DFT results

Task: estimate the ωB97X-D3(BJ) result for the reactant complex of the gas-phase reaction MoCp2 + SiF(OH)(OSiH3)2 → MoH(OSiF(OSiH3)2)Cp2 (triplet; second reactant: a molecular model of a silanol beside a fluoride; surface modeled: silica).
Answer: H–O separation for the bond that undergoes scission in the reaction 0.98 Å, Mayer bond order of the H–O bond broken in the reaction 0.87, molybdenum–hydrogen distance for the bond that the reaction forms 2.66 Å, Mayer bond order (MBO) of the Mo–H bond created during the reaction 0.06, molybdenum–oxygen distance for the bond that the reaction forms 3.60 Å and Mayer bond order (MBO) of the Mo–O bond created during the reaction 0.00

Task: estimate the ωB97X-D3(BJ) result for the activated complex in the gas-phase protolytic reaction between Ta(CH₃O)₃(NH₂)₂ and NH₃ that yields Ta(CH₃O)₂(NH₂)₃ and CH₃OH (reaction path with 2S+1 = 1).
Answer: H-O distance (forming bond) 1.14 Å and H–O Mayer bond order (forming bond) 0.56